DFT results

With HSE06, we obtain for Zr$_{3}$NiO in No. 63 (biaxial ε$_{∥}$ = +2%, (001) plane) a lowest optical phonon at the zone centre (negative if imaginary) of 81.04 cm⁻¹.
With PBEsol, we obtain for AlScN$_{2}$ in No. 115 (remark: without LO-TO splitting) a highest zone-center phonon frequency of 654 cm-1.
Calculations on GaPSe$_{4}$ in No. 112 with r2SCAN+D3(BJ) yield a volume of 27.6 Å³/atom.
Calculations on Au$_{2}$Cu$_{2}$SnSb in No. 107 (biaxial ε$_{∥}$ = -2%, (001) plane) with PBEsol yield a volume of 17.8 Å³/atom.
With r²SCAN, we obtain for Mg$_{2}$Zn$_{4}$Se$_{5}$Te in No. 156 a density of 4.620 g/cm³, a mean distance to the nearest neighbour of 2.488 Å, a lattice constant a of 4.124 Å, a lattice constant c of 20.32 Å and a mean distance from the Zn site to its 4 nearest neighbours of 2.508 Å.
With r²SCAN, we obtain for SrCaS$_{2}$ in No. 166 a mean electron effective mass of 0.42 m_e.
Calculations on Ga$_{4}$N$_{3}$As in No. 156 with r²SCAN yield a density of 5.963 g/cm³, a mean distance to the nearest neighbour of 2.006 Å, a lattice constant a of 3.363 Å, a lattice constant c of 11.26 Å and a mean distance from the N site to its 4 nearest neighbours of 2.006 Å.
Calculations on Zr3ZnAl2 in P4/mmm with PET-MAD-S 1.6 (machine-learned potential) yield a lowest optical phonon at the zone centre (negative if imaginary) of 102.8 cm⁻¹.